Computed values

When Hf_Ta in TaMnPt2 (P4/mmm) (1 out of 8) is calculated with TM (remark: doubtful: it includes the strain energy of another functional's geometry), the energy of substitution is -1.04 eV.

We ran SCAN+rVV10 on Mo substituting for Bi in BaBi2O6 (Fddd) (1 in 8) (remark: doubtful: it includes the strain energy of another functional's geometry) and found that its energy of substitution is -5.02 eV.

We ran SevenNet-0 (machine-learned potential) on Au_Rh in Zr5Rh2Pt (Fmmm) (1 out of 8) (remark: doubtful: it relaxed to a cell whose proportions differ from the given one's by over 8%) and found that its energy of substitution is 0.50 eV.

We ran DFT-PBEsol on Zn substituting for In (next to 6 Ag and 2 In) in Sr3Ag8In3 (C2/m) (1 in 6) and found that its energy of substitution is 0.29 eV.

We ran r2SCAN+rVV10 on Co_Hg in cubic HgTe (F-43m) (1 out of 16) and found that its energy of substitution is 0.43 eV.

When Tl_Al in MgAlB4 (P6/mmm) (1 out of 4) is calculated with hybrid DFT (HSE06) (remark: doubtful: it includes the strain energy of another functional's geometry), the energy of substitution is 5.42 eV.

We ran DFT (LDA) on P substituting for Te (site 3 of 3) in a sheet of Sb4STe5 (1 in 10) (remark: doubtful: it includes the strain energy of another functional's geometry) and found that its energy of substitution is 0.88 eV.

We ran BEEF-vdW on Au_Cu (site 2 of 3) in TiCu3Zn4 (P4/mmm) (1 out of 12) (remark: doubtful: it includes the strain energy of another functional's geometry) and found that its energy of substitution is -0.26 eV.

When P_Te (3-fold site) in Sn2Te3 (R-3m) (1 out of 21) is calculated with r2SCAN+rVV10, the energy of substitution is 0.94 eV.

When Al_Ga in NaIn2GaF6 (Fm-3m) (1 out of 4) is calculated with DFT (r2SCAN), the energy of substitution is -3.66 eV.

We ran N12 on Si_Bi in Sc4BBi2 (I4/mmm) (1 out of 10) (remark: doubtful: it includes the strain energy of another functional's geometry) and found that its energy of substitution is 0.33 eV.

We ran hybrid DFT (HSE06) on Nb_Ta (site 1 of 4) in Ti3Ta4SiC4 (P3m1) (1 out of 16) (remark: doubtful: it includes the strain energy of another functional's geometry) and found that its energy of substitution is 0.08 eV.

We ran SCAN on Sb substituting for Ta in TaSi2 (P3212) (1 in 9) (remark: doubtful: it includes the strain energy of another functional's geometry) and found that its energy of substitution is 5.71 eV.

We ran DFT-PBEsol on Ga substituting for Al in Mn3Co4Al (I4/mmm) (1 in 4) and found that its energy of substitution is 0.43 eV.

When Fe_V in CaV2O5 (Pmmn) (1 out of 8) is calculated with DFT-PBEsol (remark: not the ground state), the energy of substitution is 2.93 eV.

When Ir substituting for Ge in MnCoGe (P63/mmc) (1 in 12) is calculated with SevenNet-l3i5 (machine-learned potential), the energy of substitution is 0.96 eV.

When I_Te (site 1 of 3) in TiPt2Se3Te3 (P3m1) (1 out of 12) is calculated with vdW-DF-cx (remark: doubtful: it includes the strain energy of another functional's geometry), the energy of substitution is -0.13 eV.

We ran DFT (r2SCAN) on Nb_Ta in TaFeRhZn (F-43m) (1 out of 8) and found that its energy of substitution is 0.20 eV.

When Sb_C in Sc4C3 (I-43d) (1 out of 12) is calculated with DFT (r2SCAN), the energy of substitution is 2.52 eV.

We ran DFT (LDA) on Sn substituting for Si (6-fold site) in Zr10Si7 (P-31m) (1 in 21) (remark: doubtful: it includes the strain energy of another functional's geometry) and found that its energy of substitution is 1.87 eV.

We ran rVV10 on Br_Se (site 5 of 5) in ZrPt3Se5Te3 (P3m1) (1 out of 15) and found that its energy of substitution is -0.38 eV.

We ran hybrid DFT (HSE06) on Ga substituting for Si (site 6 of 7) in SiGe (P1) (1 in 14) (remark: doubtful: it includes the strain energy of another functional's geometry) and found that its energy of substitution is 0.60 eV.

We ran DFT (r2SCAN) on W_Ti in Ti2NbTa2C5 (R-3m) (1 out of 8) and found that its energy of substitution is 1.97 eV.

We ran r2SCAN+rVV10 on Mn_Co (site 1 of 2) in YCo3O6 (C2/m) (1 out of 9) (remark: doubtful: the cell isn't fully relaxed) and found that its energy of substitution is -0.02 eV.

We ran DFT (r2SCAN) on Pd_Pt (site 1 of 2) in D024 TiPt3 (P63/mmc) (1 out of 24) and found that its energy of substitution is 0.19 eV.

We ran PET-OMAD-S (machine-learned potential) on Hf_Zr (13-fold site) in Zr6CoIn2 (P-62m) (1 out of 18) and found that its energy of substitution is 0.14 eV.

When Ti substituting for Sc in ScNbAs (P4/nmm) (1 in 8) is calculated with DFT (r2SCAN), the energy of substitution is 0.74 eV.

When Ge_Al (next to 4 Al, 2 Ir and 6 Pt) in IrPt2Al3 (Fmmm) (1 out of 12) is calculated with r2SCAN+SOC, the energy of substitution is 2.22 eV.

When P_Se (next to 3 Zr) in HfZrS2Se2 (P2/m) (1 out of 8) is calculated with rVV10 (remark: doubtful), the energy of substitution is 1.83 eV.

We ran DFT-PBEsol on Pb_Zr in ZrNb3C2N2 (P4/mmm) (1 out of 4) and found that its energy of substitution is 7.93 eV.

We ran MACE-MPA-0 (machine-learned potential) on Ni_Ru (next to 6 Ru and 8 Zr) in Zr2Ru3In (P4/mmm) (1 out of 12) and found that its energy of substitution is 0.62 eV.

When P_Se (next to 1 Cd and 3 Hg) in Cd2Hg2Se3Te (P3m1) (1 out of 12) is calculated with r2SCAN+SOC (remark: doubtful: it includes the strain energy of another functional's geometry), the energy of substitution is 1.38 eV.